Relaxed structures from a DFT study of these cases:
- MoO2Cl2 adsorbed on a full inhibitor layer of butylsilane (bound by SiH3(nBu) + H* → SiC4H11* + H2; 2.7 per nm²) on amorphous Al2O3 with 7.2 OH per nm²
- the reaction O-H* + MoO2Cl2 → O-MoO2Cl* + HCl at a full inhibitor layer of butylsilane (bound by SiH3(nBu) + H* → SiC4H11* + H2; 2.7 per nm²) on amorphous Al2O3 with 7.2 OH per nm²
- the reaction O-[C4H11Si]* + MoO2Cl2 → O-MoOCl2(O[C4H11Si])* at a full inhibitor layer of butylsilane (bound by SiH3(nBu) + H* → SiC4H11* + H2; 2.7 per nm²) on amorphous Al2O3 with 7.2 OH per nm²
- MoO2Cl2 adsorbed on a full inhibitor layer of butylsilane (bound by SiH3(nBu) + H* → SiC4H11* + H2; 2.7 per nm²), less one molecule per cell, on amorphous Al2O3 with 7.2 OH per nm²
- the reaction O-H* + MoO2Cl2 → O-MoO2Cl* + HCl at a full inhibitor layer of butylsilane (bound by SiH3(nBu) + H* → SiC4H11* + H2; 2.7 per nm²), less one molecule per cell, on amorphous Al2O3 with 7.2 OH per nm²
- the reaction O-[C4H11Si]* + MoO2Cl2 → O-MoOCl2(O[C4H11Si])* at a full inhibitor layer of butylsilane (bound by SiH3(nBu) + H* → SiC4H11* + H2; 2.7 per nm²), less one molecule per cell, on amorphous Al2O3 with 7.2 OH per nm²

They can include metastable forms and reference structures, such as a clean host or a free molecule. Learned potentials proposed many of the starting structures, and made any amorphous part.

A slab (Al36C12Cl2H44MoO63Si3), relaxed in r2SCAN+rVV10 with the first 52 atoms held:
161
Lattice="10.3634 0 0 -0.0736 10.699 0 0 0 30" pbc="T T F"
H 0.559 4.656 6
H 9.607 0.713 6.199
H 5.632 10.403 6.731
O 0.467 5.129 6.829
O 9.748 10.666 6.761
H 9.216 6.821 7.071
O 5.081 10.394 7.52
H 5.85 3.325 7.611
H 1.074 0.032 7.696
O 8.667 6.339 7.703
O 9.895 2.857 7.856
O 7.309 9.059 7.923
O 7.394 1.112 8.008
O 5.21 2.731 8.013
O 2.407 3.369 8.13
Al 9.449 4.684 8.081
Al 1.776 5.05 8.104
O 2.843 6.349 8.106
Al 8.641 10.293 8.097
O 1.708 0.529 8.281
Al 1.059 2.227 8.485
Al 5.694 1.061 8.626
O 7.882 4.029 8.639
O 9.609 8.793 8.656
Al 8.473 2.212 8.85
Al 5.698 9.097 8.78
Al 8.071 7.672 8.858
O 3.776 9.044 9.201
Al 3.864 3.176 9.336
O 0.419 4.942 9.326
O 9.387 0.712 9.424
Al 3.141 7.388 9.432
O 4.031 1.361 9.509
O 6.329 7.542 9.528
Al 2.936 10.63 9.5
O 5.972 10.427 9.972
Al 6.879 4.149 10.114
O 0.801 2.328 10.245
O 5.134 4.168 10.174
Al 10.305 8.272 10.16
O 1.593 7.613 10.329
O 9.011 7.104 10.36
O 7.605 2.534 10.503
O 2.728 4.054 10.619
Al 0.226 0.58 10.739
O 4.096 6.629 10.674
Al 0.954 4.024 10.781
O 1.936 10.629 10.955
O 7.274 5.504 11.122
Al 5.875 6.843 11.183
O 9.971 9.604 11.252
Al 4.009 4.947 11.604
Al 5.912 10.12 11.644
Al 8.887 5.932 11.704
O 10.065 4.557 11.964
Al 8.023 1.815 12.087
Al 1.98 7.262 12.076
O 9.754 1.331 12.217
O 6.388 8.437 12.184
O 4.407 10.521 12.494
O 6.932 0.53 12.571
O 2.467 5.645 12.566
O 5.23 5.973 12.615
O 0.272 7.445 12.69
Al 2.561 10.4 12.709
O 4.509 3.568 12.757
Al 10.085 9.143 12.898
O 2.738 8.522 13.041
O 7.616 3.114 13.172
O 2.299 1.44 13.318
O 8.62 5.945 13.514
O 0.874 10.23 13.55
Al 0.385 1.212 13.733
Al 3.477 2.606 13.822
Al 6.002 3.32 13.771
Al 9.697 4.385 13.829
Al 7.063 8.502 13.865
O 8.817 8.65 13.992
Al 5.292 0.227 14.061
Al 2.266 5.359 14.311
Al 5.132 6.138 14.314
O 0.311 2.927 14.352
O 5.041 1.906 14.485
Al 9.971 7.075 14.49
O 0.558 5.553 14.556
H 1.234 3.248 14.693
O 2.653 3.764 14.809
O 3.485 6.607 14.839
O 6.484 7.145 14.804
O 6.544 9.961 14.774
O 3.654 10.061 14.837
O 9.355 0.934 14.93
O 6.044 4.71 14.89
Al 2.835 8.353 14.894
Al 7.637 5.625 15.087
O 8.646 4.143 15.326
O 1.015 8.114 15.252
H 3.234 10.584 15.557
Al 7.979 10.654 15.648
Al 9.066 2.505 15.881
O 8.845 6.749 15.935
H 0.737 8.76 15.922
O 7.505 1.561 16.306
H 8.534 7.578 16.343
H 4.333 5.045 16.772
O 3.299 8.298 16.782
O 8.447 9.478 16.824
H 6.839 1.696 16.986
H 1.818 6.225 17.039
Cl 1.919 0.07 17.118
O 5.104 0.125 17.305
O 9.983 2.547 17.313
H 5.354 6.381 17.311
H 5.918 3.528 17.573
C 4.507 5.743 17.598
Si 3.012 6.852 17.647
H 1.902 3.603 17.841
Mo 3.964 9.769 18.076
Si 0.489 3.464 18.322
H 6.978 4.695 18.349
H 10.282 4.847 18.358
C 6.108 4.045 18.524
Si 8.548 9.438 18.468
H 8.966 7.021 18.571
H 7.252 7.385 18.75
C 4.887 4.915 18.823
O 4.953 8.586 18.782
H 9.894 9.888 18.91
H 2.622 7.325 19.005
H 4.049 4.268 19.108
C 8.256 7.696 19.065
H 7.537 10.367 19.051
H 7.335 2.469 19.391
C 6.426 3.035 19.617
H 5.607 2.322 19.742
H 5.088 5.566 19.68
H 0.605 1.643 19.924
Cl 3.39 0.085 20.01
C 0.525 2.73 20.041
H 1.813 5.221 20.056
H 2.624 2.929 20.501
H 9.922 2.915 20.526
H 8.742 5.426 20.51
H 6.582 3.531 20.577
C 8.389 7.542 20.583
H 7.065 5.868 20.758
C 1.665 3.255 20.921
H 9.404 7.817 20.895
C 1.683 4.775 21.051
C 8.09 6.122 21.051
H 7.712 8.237 21.094
H 0.705 5.124 21.403
H 3.757 4.897 21.667
H 1.609 2.81 21.921
C 2.781 5.278 21.977
H 2.837 6.369 21.986
C 8.254 5.937 22.551
H 8.036 4.912 22.857
H 9.276 6.166 22.865
H 2.61 4.941 23.002
H 7.585 6.6 23.103

A slab (Al36C12Cl2H44MoO63Si3), relaxed in r2SCAN+rVV10 with the first 52 atoms held:
161
Lattice="10.3634 0 0 -0.0736 10.699 0 0 0 30" pbc="T T F"
H 0.559 4.656 6
H 9.607 0.713 6.199
H 5.632 10.403 6.731
O 0.467 5.129 6.829
O 9.748 10.666 6.761
H 9.216 6.821 7.071
O 5.081 10.394 7.52
H 5.85 3.325 7.611
H 1.074 0.032 7.696
O 8.667 6.339 7.703
O 9.895 2.857 7.856
O 7.309 9.059 7.923
O 7.394 1.112 8.008
O 5.21 2.731 8.013
O 2.407 3.369 8.13
Al 9.449 4.684 8.081
Al 1.776 5.05 8.104
O 2.843 6.349 8.106
Al 8.641 10.293 8.097
O 1.708 0.529 8.281
Al 1.059 2.227 8.485
Al 5.694 1.061 8.626
O 7.882 4.029 8.639
O 9.609 8.793 8.656
Al 8.473 2.212 8.85
Al 5.698 9.097 8.78
Al 8.071 7.672 8.858
O 3.776 9.044 9.201
Al 3.864 3.176 9.336
O 0.419 4.942 9.326
O 9.387 0.712 9.424
Al 3.141 7.388 9.432
O 4.031 1.361 9.509
O 6.329 7.542 9.528
Al 2.936 10.63 9.5
O 5.972 10.427 9.972
Al 6.879 4.149 10.114
O 0.801 2.328 10.245
O 5.134 4.168 10.174
Al 10.305 8.272 10.16
O 1.593 7.613 10.329
O 9.011 7.104 10.36
O 7.605 2.534 10.503
O 2.728 4.054 10.619
Al 0.226 0.58 10.739
O 4.096 6.629 10.674
Al 0.954 4.024 10.781
O 1.936 10.629 10.955
O 7.274 5.504 11.122
Al 5.875 6.843 11.183
O 9.971 9.604 11.252
Al 4.009 4.947 11.604
Al 5.875 10.123 11.639
Al 8.89 5.924 11.703
O 10.071 4.556 11.959
Al 8.005 1.816 12.092
Al 2.002 7.281 12.084
O 9.727 1.309 12.21
O 6.374 8.456 12.185
O 4.379 10.557 12.498
O 6.869 0.555 12.582
O 2.473 5.647 12.563
O 5.237 5.972 12.616
O 0.305 7.457 12.696
Al 2.547 10.399 12.686
O 4.492 3.599 12.808
Al 10.103 9.152 12.902
O 2.76 8.536 13.069
O 7.599 3.109 13.181
O 2.293 1.446 13.294
O 8.642 5.95 13.506
O 0.897 10.239 13.534
Al 0.377 1.227 13.727
Al 3.502 2.547 13.79
Al 6.01 3.341 13.815
Al 9.718 4.369 13.837
Al 7.087 8.52 13.858
Al 5.368 0.236 14.035
O 8.837 8.632 13.972
Al 2.265 5.395 14.299
Al 5.156 6.152 14.322
O 0.207 2.891 14.377
O 5.045 1.911 14.507
Al 9.984 7.072 14.469
O 0.569 5.536 14.557
O 2.585 3.712 14.803
O 3.51 6.546 14.849
O 6.519 7.154 14.776
O 6.624 9.986 14.776
H 1.63 3.342 14.86
O 6.046 4.727 14.926
Al 2.884 8.337 14.938
O 3.915 9.968 14.902
O 9.439 0.832 14.967
Al 7.656 5.649 15.089
O 1.041 8.055 15.238
O 8.646 4.183 15.337
Al 9.196 2.524 15.748
Al 8.019 10.663 15.682
O 8.87 6.777 15.942
H 3.987 10.043 15.869
O 7.58 1.623 16.22
H 0.939 8.175 16.193
H 8.541 7.616 16.318
O 3.182 8.437 16.702
H 6.924 1.849 16.883
O 8.404 9.479 16.88
Cl 2.098 0.948 17.025
H 5.145 6.818 17.171
O 10.014 2.601 17.266
O 5.222 0.565 17.536
H 1.226 4.612 17.468
Si 3.917 7.452 17.761
Cl 4.534 3.637 18.011
H 3.025 6.32 18.143
Mo 3.944 1.479 18.17
Si 0.275 3.742 18.226
H 8.915 5.444 18.224
Si 8.907 9.477 18.437
H 0.037 9.408 18.473
H 8.76 1.162 18.782
C 9.283 4.773 19.01
H 0.391 7.02 19.05
H 5.212 9.118 18.975
H 8.395 8.233 19.082
H 8.455 4.092 19.247
H 7.298 0.313 19.283
C 8.394 0.293 19.345
H 1.096 3.079 19.296
C 4.477 8.362 19.286
H 3.634 8.913 19.715
O 3.779 1.043 19.778
H 5.849 6.783 19.838
H 1.418 5.857 19.853
C 0.529 6.482 19.995
C 9.678 5.592 20.242
H 6.752 2.313 20.347
C 5.11 7.431 20.327
H 8.834 6.218 20.557
H 4.342 6.762 20.737
C 8.852 0.391 20.803
H 9.931 0.212 20.864
H 9.152 2.514 20.946
H 1.649 8.102 20.923
H 9.891 4.922 21.084
C 0.775 7.476 21.119
H 6.596 8.795 21.052
H 10.276 8.137 21.248
C 8.546 1.747 21.442
C 7.075 2.139 21.377
H 8.303 10.298 21.394
C 5.797 8.173 21.473
H 4.413 9.84 21.691
H 6.436 1.354 21.793
H 6.884 3.057 21.935
H 0.939 6.963 22.07
H 6.286 7.444 22.127
C 4.849 9.041 22.292
H 8.874 1.727 22.486
H 4.028 8.443 22.699
H 5.368 9.506 23.133

A slab (Al36C12H44O61Si3), relaxed in r2SCAN+rVV10 with the first 52 atoms held:
156
Lattice="10.3634 0 0 -0.0736 10.699 0 0 0 32.5" pbc="T T F"
H 0.559 4.656 6
H 9.607 0.713 6.199
H 5.632 10.403 6.731
O 0.467 5.129 6.829
O 9.748 10.666 6.761
H 9.216 6.821 7.071
O 5.081 10.394 7.52
H 5.85 3.325 7.611
H 1.074 0.032 7.696
O 8.667 6.339 7.703
O 9.895 2.857 7.856
O 7.309 9.059 7.923
O 7.394 1.112 8.008
O 5.21 2.731 8.013
O 2.407 3.369 8.13
Al 9.449 4.684 8.081
Al 1.776 5.05 8.104
O 2.843 6.349 8.106
Al 8.641 10.293 8.097
O 1.708 0.529 8.281
Al 1.059 2.227 8.485
Al 5.694 1.061 8.626
O 7.882 4.029 8.639
O 9.609 8.793 8.656
Al 8.473 2.212 8.85
Al 5.698 9.097 8.78
Al 8.071 7.672 8.858
O 3.776 9.044 9.201
Al 3.864 3.176 9.336
O 0.419 4.942 9.326
O 9.387 0.712 9.424
Al 3.141 7.388 9.432
O 4.031 1.361 9.509
O 6.329 7.542 9.528
Al 2.936 10.63 9.5
O 5.972 10.427 9.972
Al 6.879 4.149 10.114
O 0.801 2.328 10.245
O 5.134 4.168 10.174
Al 10.305 8.272 10.16
O 1.593 7.613 10.329
O 9.011 7.104 10.36
O 7.605 2.534 10.503
O 2.728 4.054 10.619
Al 0.226 0.58 10.739
O 4.096 6.629 10.674
Al 0.954 4.024 10.781
O 1.936 10.629 10.955
O 7.274 5.504 11.122
Al 5.875 6.843 11.183
O 9.971 9.604 11.252
Al 4.009 4.947 11.604
Al 5.895 10.12 11.64
Al 8.888 5.933 11.701
O 10.051 4.548 11.951
Al 8.017 1.819 12.089
Al 1.987 7.271 12.085
O 9.743 1.326 12.206
O 6.375 8.447 12.193
O 4.391 10.525 12.486
O 6.888 0.557 12.58
O 2.471 5.652 12.564
O 5.237 5.971 12.621
O 0.266 7.433 12.674
Al 2.556 10.392 12.701
O 4.515 3.568 12.763
Al 10.083 9.133 12.899
O 2.735 8.528 13.072
O 7.636 3.124 13.187
O 2.296 1.436 13.292
O 8.603 5.926 13.514
O 0.879 10.219 13.539
Al 0.398 1.199 13.704
Al 3.479 2.591 13.813
Al 6.009 3.333 13.779
Al 9.662 4.363 13.806
Al 7.055 8.505 13.875
Al 5.324 0.243 14.03
O 8.805 8.628 13.968
O 0.285 2.908 14.335
Al 2.259 5.368 14.311
Al 5.127 6.141 14.325
O 5.055 1.916 14.496
O 0.538 5.509 14.527
Al 9.962 7.042 14.455
H 1.237 3.255 14.638
O 2.6 3.74 14.768
O 6.487 7.145 14.815
O 6.576 9.988 14.786
O 9.372 0.905 14.891
O 6.042 4.712 14.914
O 3.493 6.574 14.865
Al 2.825 8.337 14.947
O 3.779 10.057 14.868
Al 7.637 5.621 15.112
O 0.982 8.033 15.204
O 8.66 4.137 15.359
Al 8.008 10.668 15.645
Al 9.179 2.501 15.824
H 3.616 10.386 15.765
O 8.861 6.748 15.936
H 0.889 8.178 16.158
O 7.61 1.589 16.344
H 8.532 7.587 16.307
H 1.993 1.211 16.425
O 2.961 8.495 16.704
O 8.44 9.489 16.822
H 6.977 1.842 17.019
O 10.244 2.438 17.171
H 3.186 3.583 17.179
H 0.977 4.879 17.337
H 4.654 5.95 17.317
H 6.044 8.069 17.365
H 5.846 3.668 17.454
Si 1.379 1.978 17.577
H 7.175 5.819 17.568
C 2.469 3.451 17.994
Si 3.82 8.832 18.022
H 4.265 10.274 17.967
C 1.649 4.732 18.192
H 2.309 5.609 18.217
C 5.173 6.283 18.225
C 5.371 7.801 18.192
H 0.153 9.181 18.274
Si 9.033 9.361 18.343
C 6.322 4.006 18.381
C 6.485 5.519 18.371
H 7.294 3.513 18.491
H 1.321 1.012 18.709
H 9.607 5.992 18.742
H 8.963 1.042 18.828
H 3.05 3.234 18.898
H 8.463 8.115 18.914
H 4.512 6.007 19.055
H 5.885 8.127 19.107
H 5.69 3.687 19.213
H 2.974 8.678 19.24
H 6.992 5.845 19.286
C 8.683 0.146 19.394
H 7.591 0.176 19.511
H 0.195 3.799 19.473
C 0.815 4.703 19.467
C 10.289 5.929 19.594
H 0.521 6.846 19.602
H 1.483 4.625 20.333
H 9.688 5.911 20.506
H 0.08 0.237 20.64
C 9.358 0.17 20.771
H 9.336 8.747 21.158
H 9.064 1.081 21.307
C 8.963 9.658 21.641
H 7.875 9.539 21.709
C 9.561 9.771 23.036
H 0.284 9.876 22.986
H 9.339 8.892 23.642
H 9.169 10.646 23.559

A slab (Al36C12H44O61Si3), relaxed in r2SCAN+rVV10 with the first 52 atoms held:
156
Lattice="10.3634 0 0 -0.0736 10.699 0 0 0 32.5" pbc="T T F"
H 0.559 4.656 6
H 9.607 0.713 6.199
H 5.632 10.403 6.731
O 0.467 5.129 6.829
O 9.748 10.666 6.761
H 9.216 6.821 7.071
O 5.081 10.394 7.52
H 5.85 3.325 7.611
H 1.074 0.032 7.696
O 8.667 6.339 7.703
O 9.895 2.857 7.856
O 7.309 9.059 7.923
O 7.394 1.112 8.008
O 5.21 2.731 8.013
O 2.407 3.369 8.13
Al 9.449 4.684 8.081
Al 1.776 5.05 8.104
O 2.843 6.349 8.106
Al 8.641 10.293 8.097
O 1.708 0.529 8.281
Al 1.059 2.227 8.485
Al 5.694 1.061 8.626
O 7.882 4.029 8.639
O 9.609 8.793 8.656
Al 8.473 2.212 8.85
Al 5.698 9.097 8.78
Al 8.071 7.672 8.858
O 3.776 9.044 9.201
Al 3.864 3.176 9.336
O 0.419 4.942 9.326
O 9.387 0.712 9.424
Al 3.141 7.388 9.432
O 4.031 1.361 9.509
O 6.329 7.542 9.528
Al 2.936 10.63 9.5
O 5.972 10.427 9.972
Al 6.879 4.149 10.114
O 0.801 2.328 10.245
O 5.134 4.168 10.174
Al 10.305 8.272 10.16
O 1.593 7.613 10.329
O 9.011 7.104 10.36
O 7.605 2.534 10.503
O 2.728 4.054 10.619
Al 0.226 0.58 10.739
O 4.096 6.629 10.674
Al 0.954 4.024 10.781
O 1.936 10.629 10.955
O 7.274 5.504 11.122
Al 5.875 6.843 11.183
O 9.971 9.604 11.252
Al 4.009 4.947 11.604
Al 5.895 10.12 11.64
Al 8.887 5.934 11.701
O 10.05 4.549 11.951
Al 8.017 1.819 12.089
Al 1.987 7.271 12.085
O 9.743 1.324 12.207
O 6.377 8.447 12.192
O 4.392 10.524 12.488
O 6.888 0.557 12.579
O 2.471 5.651 12.564
O 5.237 5.971 12.62
O 0.266 7.435 12.676
Al 2.556 10.389 12.701
O 4.515 3.568 12.765
Al 10.082 9.135 12.899
O 2.737 8.526 13.074
O 7.635 3.122 13.187
O 2.297 1.434 13.294
O 8.604 5.93 13.513
O 0.88 10.218 13.537
Al 0.4 1.197 13.704
Al 3.48 2.589 13.812
Al 6.01 3.332 13.781
Al 9.664 4.365 13.805
Al 7.056 8.505 13.874
Al 5.325 0.242 14.032
O 8.806 8.633 13.972
O 0.285 2.908 14.333
Al 2.26 5.366 14.311
Al 5.129 6.139 14.324
O 5.055 1.915 14.496
O 0.539 5.51 14.525
Al 9.965 7.044 14.457
H 1.24 3.255 14.638
O 2.596 3.736 14.766
O 6.487 7.145 14.814
O 6.578 9.987 14.784
O 9.385 0.9 14.899
O 6.043 4.711 14.915
O 3.494 6.569 14.864
Al 2.83 8.333 14.949
O 3.784 10.053 14.873
Al 7.639 5.623 15.112
O 0.986 8.032 15.208
O 8.661 4.14 15.355
Al 8.012 10.664 15.643
Al 9.185 2.504 15.822
H 3.628 10.373 15.775
O 8.863 6.753 15.936
H 0.901 8.16 16.164
O 7.613 1.592 16.332
H 8.542 7.591 16.316
H 2.008 1.199 16.547
O 2.97 8.483 16.707
O 8.427 9.489 16.835
H 6.984 1.846 17.01
O 10.247 2.469 17.171
H 3.187 3.619 17.16
H 0.996 4.946 17.246
H 4.686 5.914 17.308
H 6.055 8.042 17.345
H 5.884 3.636 17.479
Si 1.374 2.039 17.634
H 7.203 5.793 17.558
C 2.466 3.53 17.976
Si 3.839 8.803 18.024
H 4.285 10.244 17.984
C 1.657 4.825 18.114
H 2.325 5.696 18.115
C 5.201 6.255 18.215
C 5.391 7.773 18.176
H 0.113 9.362 18.344
C 6.365 3.987 18.399
C 6.518 5.5 18.368
Si 8.988 9.492 18.377
H 7.339 3.499 18.508
H 9.652 6.172 18.594
H 1.286 1.157 18.833
H 8.923 1.2 18.757
H 3.043 3.352 18.892
H 4.54 5.978 19.046
H 5.911 8.102 19.086
H 8.447 8.29 19.064
H 5.739 3.673 19.238
H 2.999 8.633 19.244
C 8.567 0.326 19.314
H 7.47 0.387 19.336
H 7.025 5.844 19.276
H 0.16 3.964 19.391
C 0.805 4.851 19.377
C 10.312 6.102 19.463
H 0.569 7.002 19.475
H 1.456 4.773 20.255
H 9.688 6.116 20.359
H 10.212 0.256 20.712
C 9.123 0.377 20.74
H 9.153 2.518 20.832
H 8.663 10.236 21.329
C 8.795 1.687 21.45
H 7.706 1.798 21.511
H 0.132 1.686 22.789
C 9.408 1.778 22.839
H 9.176 2.729 23.321
H 9.039 0.978 23.485

A slab (Al36C12H44O61Si3), relaxed in r2SCAN+rVV10 with the first 52 atoms held:
156
Lattice="10.3634 0 0 -0.0736 10.699 0 0 0 32.5" pbc="T T F"
H 0.559 4.656 6
H 9.607 0.713 6.199
H 5.632 10.403 6.731
O 0.467 5.129 6.829
O 9.748 10.666 6.761
H 9.216 6.821 7.071
O 5.081 10.394 7.52
H 5.85 3.325 7.611
H 1.074 0.032 7.696
O 8.667 6.339 7.703
O 9.895 2.857 7.856
O 7.309 9.059 7.923
O 7.394 1.112 8.008
O 5.21 2.731 8.013
O 2.407 3.369 8.13
Al 9.449 4.684 8.081
Al 1.776 5.05 8.104
O 2.843 6.349 8.106
Al 8.641 10.293 8.097
O 1.708 0.529 8.281
Al 1.059 2.227 8.485
Al 5.694 1.061 8.626
O 7.882 4.029 8.639
O 9.609 8.793 8.656
Al 8.473 2.212 8.85
Al 5.698 9.097 8.78
Al 8.071 7.672 8.858
O 3.776 9.044 9.201
Al 3.864 3.176 9.336
O 0.419 4.942 9.326
O 9.387 0.712 9.424
Al 3.141 7.388 9.432
O 4.031 1.361 9.509
O 6.329 7.542 9.528
Al 2.936 10.63 9.5
O 5.972 10.427 9.972
Al 6.879 4.149 10.114
O 0.801 2.328 10.245
O 5.134 4.168 10.174
Al 10.305 8.272 10.16
O 1.593 7.613 10.329
O 9.011 7.104 10.36
O 7.605 2.534 10.503
O 2.728 4.054 10.619
Al 0.226 0.58 10.739
O 4.096 6.629 10.674
Al 0.954 4.024 10.781
O 1.936 10.629 10.955
O 7.274 5.504 11.122
Al 5.875 6.843 11.183
O 9.971 9.604 11.252
Al 4.009 4.947 11.604
Al 5.887 10.122 11.642
Al 8.888 5.931 11.701
O 10.057 4.549 11.954
Al 8.016 1.816 12.087
Al 1.993 7.272 12.087
O 9.745 1.326 12.213
O 6.377 8.452 12.194
O 4.389 10.532 12.505
O 6.894 0.547 12.578
O 2.47 5.648 12.561
O 5.236 5.97 12.614
O 0.277 7.437 12.682
Al 2.55 10.393 12.692
O 4.516 3.564 12.76
Al 10.091 9.133 12.899
O 2.736 8.537 13.074
O 7.63 3.118 13.179
O 2.306 1.425 13.317
O 8.618 5.934 13.511
O 0.876 10.227 13.541
Al 0.398 1.208 13.713
Al 3.492 2.585 13.817
Al 6.011 3.331 13.775
Al 9.682 4.37 13.812
Al 7.07 8.518 13.873
Al 5.34 0.235 14.047
O 8.821 8.63 13.978
O 0.302 2.916 14.349
Al 2.267 5.354 14.307
Al 5.137 6.145 14.316
O 5.067 1.912 14.494
O 0.551 5.52 14.54
Al 9.974 7.05 14.469
H 1.262 3.254 14.66
O 2.612 3.731 14.774
O 3.494 6.567 14.845
O 6.498 7.151 14.795
O 6.615 10.001 14.799
O 9.4 0.923 14.934
O 6.048 4.716 14.898
Al 2.856 8.326 14.949
O 3.868 9.993 14.916
Al 7.64 5.623 15.095
O 1.005 8.048 15.222
O 8.658 4.142 15.338
Al 8.033 10.674 15.672
Al 9.185 2.524 15.853
O 8.854 6.745 15.942
H 3.863 10.097 15.882
H 0.868 8.285 16.151
H 8.517 7.581 16.311
O 7.62 1.589 16.382
O 3.099 8.495 16.713
O 8.475 9.487 16.846
H 4.671 5.877 16.925
H 7.061 1.802 17.13
O 10.181 2.558 17.24
H 5.751 7.174 17.416
H 1.958 3.944 17.597
H 6.237 4.172 17.564
C 4.934 6.528 17.766
H 0.456 9.393 17.856
Si 3.427 7.617 18.036
H 7.415 5.348 18.135
Si 9.365 9.44 18.22
Si 0.708 3.452 18.255
H 2.265 6.744 18.397
C 6.568 4.724 18.453
H 9.187 7.03 18.628
H 10.302 4.661 18.685
C 5.42 5.63 18.902
H 9.141 10.672 19.028
H 7.871 3.133 19.173
C 8.944 7.924 19.215
H 3.667 8.53 19.193
H 1.419 1.407 19.337
H 4.592 5.003 19.254
H 7.858 7.902 19.379
C 7.04 3.751 19.525
C 1.197 2.406 19.731
H 6.227 3.089 19.839
H 5.741 6.227 19.763
H 3.279 2.956 19.912
H 2.05 5.048 20.322
H 0.322 2.281 20.381
H 7.389 4.285 20.412
H 0.398 7.873 20.389
C 2.383 2.928 20.546
C 9.678 7.869 20.559
H 9.568 5.741 20.809
C 2.154 4.317 21.134
H 9.457 8.77 21.143
H 2.612 2.232 21.362
C 9.314 6.639 21.384
H 8.228 6.616 21.529
H 4.241 4.715 21.574
H 1.197 4.324 21.668
C 3.27 4.746 22.076
H 3.122 5.762 22.447
H 0.738 6.631 22.608
C 10.017 6.611 22.734
H 3.327 4.079 22.94
H 9.765 5.715 23.303
H 9.739 7.478 23.338

A slab (Al36C12Cl2H44MoO63Si3), relaxed in r2SCAN+rVV10 with the first 52 atoms held:
161
Lattice="10.3634 0 0 -0.0736 10.699 0 0 0 30" pbc="T T F"
H 0.559 4.656 6
H 9.607 0.713 6.199
H 5.632 10.403 6.731
O 0.467 5.129 6.829
O 9.748 10.666 6.761
H 9.216 6.821 7.071
O 5.081 10.394 7.52
H 5.85 3.325 7.611
H 1.074 0.032 7.696
O 8.667 6.339 7.703
O 9.895 2.857 7.856
O 7.309 9.059 7.923
O 7.394 1.112 8.008
O 5.21 2.731 8.013
O 2.407 3.369 8.13
Al 9.449 4.684 8.081
Al 1.776 5.05 8.104
O 2.843 6.349 8.106
Al 8.641 10.293 8.097
O 1.708 0.529 8.281
Al 1.059 2.227 8.485
Al 5.694 1.061 8.626
O 7.882 4.029 8.639
O 9.609 8.793 8.656
Al 8.473 2.212 8.85
Al 5.698 9.097 8.78
Al 8.071 7.672 8.858
O 3.776 9.044 9.201
Al 3.864 3.176 9.336
O 0.419 4.942 9.326
O 9.387 0.712 9.424
Al 3.141 7.388 9.432
O 4.031 1.361 9.509
O 6.329 7.542 9.528
Al 2.936 10.63 9.5
O 5.972 10.427 9.972
Al 6.879 4.149 10.114
O 0.801 2.328 10.245
O 5.134 4.168 10.174
Al 10.305 8.272 10.16
O 1.593 7.613 10.329
O 9.011 7.104 10.36
O 7.605 2.534 10.503
O 2.728 4.054 10.619
Al 0.226 0.58 10.739
O 4.096 6.629 10.674
Al 0.954 4.024 10.781
O 1.936 10.629 10.955
O 7.274 5.504 11.122
Al 5.875 6.843 11.183
O 9.971 9.604 11.252
Al 4.009 4.947 11.604
Al 8.887 5.922 11.69
Al 5.922 10.14 11.673
O 10.06 4.548 11.953
Al 8.075 1.798 12.063
Al 1.992 7.277 12.088
O 9.813 1.354 12.22
O 6.351 8.422 12.178
O 7.122 0.429 12.476
O 2.47 5.652 12.567
O 5.227 5.957 12.609
O 4.42 10.502 12.629
O 0.281 7.45 12.688
Al 2.538 10.396 12.675
O 4.517 3.548 12.757
Al 10.071 9.147 12.899
O 2.732 8.545 13.094
O 7.638 3.079 13.173
O 2.332 1.405 13.331
O 8.62 5.927 13.496
O 0.872 10.224 13.55
Al 0.412 1.213 13.75
Al 3.501 2.58 13.829
Al 6.017 3.278 13.759
Al 9.686 4.355 13.81
Al 7.05 8.502 13.838
O 8.804 8.623 13.969
Al 5.169 0.12 14.272
O 0.331 2.928 14.342
Al 2.262 5.339 14.305
Al 5.131 6.117 14.306
Al 9.959 7.046 14.448
O 5.055 1.864 14.479
O 0.548 5.521 14.537
H 1.252 3.253 14.674
O 2.666 3.745 14.811
O 6.485 7.132 14.783
O 6.587 9.972 14.761
O 9.385 0.956 14.949
O 6.048 4.685 14.873
O 3.488 6.565 14.85
Al 2.822 8.287 14.947
Al 7.629 5.615 15.062
O 0.983 8.067 15.228
O 3.924 9.763 15.22
O 8.637 4.135 15.317
Al 8.02 10.643 15.613
Al 9.009 2.507 15.891
O 8.839 6.733 15.918
H 0.774 8.313 16.143
O 7.501 1.521 16.302
H 8.486 7.578 16.254
Cl 1.854 0.733 16.575
H 6.672 1.638 16.786
H 4.326 5.114 16.787
O 8.534 9.455 16.756
O 2.993 8.237 16.859
O 4.991 0.749 17.074
H 2.017 1.911 17.177
H 1.747 6.07 17.166
Mo 4.288 9.864 17.244
H 5.275 6.491 17.335
O 9.855 2.618 17.378
O 5.638 8.917 17.549
H 5.989 3.633 17.566
C 4.467 5.805 17.624
Si 2.895 6.813 17.747
H 1.908 3.236 17.841
H 0.339 8.915 17.958
Si 9.249 9.219 18.201
H 6.997 4.867 18.304
Si 0.491 3.302 18.423
C 6.17 4.171 18.505
H 8.716 6.86 18.489
H 0.209 4.751 18.604
C 4.913 4.978 18.831
H 9.185 10.445 19.042
H 4.115 4.284 19.123
C 8.518 7.754 19.093
H 7.428 7.868 19.132
H 2.576 7.162 19.153
H 7.481 2.644 19.323
Cl 3.328 10.045 19.321
C 6.574 3.19 19.595
H 5.095 5.621 19.7
H 0.567 1.306 19.781
H 5.782 2.456 19.77
C 0.607 2.371 20.034
H 2.757 2.391 20.263
H 2.063 4.773 20.366
H 6.764 3.706 20.54
H 10.18 7.527 20.471
C 9.082 7.55 20.501
H 10.074 2.574 20.634
H 8.935 5.41 20.557
C 1.871 2.675 20.845
H 7.49 6.239 21.103
H 8.814 8.402 21.136
C 8.585 6.263 21.152
C 1.992 4.138 21.258
H 1.893 2.048 21.744
H 4.119 4.092 21.671
H 1.07 4.443 21.765
C 3.19 4.396 22.16
H 3.28 5.452 22.42
C 9.041 6.116 22.597
H 10.129 6.177 22.672
H 8.73 5.161 23.024
H 3.107 3.827 23.089
H 8.625 6.912 23.219
